Computed values

Ru(0001)-p(2×2)-O (θ = 1/4, hcp sites), surface Ru atom (bonded to O and 9 Ru, and to O of the adsorbate; 1.1 Å below the adsorbate-free surface's top heavy atom; one of 6 alike) beside intact adsorbed RuO4, adsorption density 0.99 nm⁻² / r²SCAN ΔSCF on r²SCAN+rVV10 geometries (remark: its lab check passed, but had no case like this; partly dissociated, with a bond stretched by over 18%; at best metastable, as a reacted form is lower) / Fermi-referenced Ru 3d5/2 XPS binding energy calibrated to a single measured peak: 280.26 eV / Ru 3d5/2 core-level shift with respect to the substrate line: 0.26 eV / Ru 3d5/2 CLS in the initial-state approximation, relative to the substrate peak: 0.31 eV / final-state component of the Ru 3d5/2 CLS (referenced to the substrate line): -0.05 eV